Simulation summary

We ran r²SCAN+rVV10 on a LaPd3 (111)/BaTe (100) stack and found that its minimum atom–atom distance between film and substrate is 2.77 Å and its interfacial dipole energy is 0.53 eV.
We ran r²SCAN with hybrid band edges on Al0.5In0.5O1.09N0.27/GaN (remark: a learned potential made the glass) and found that its hole tunneling barrier is 0.673 eV.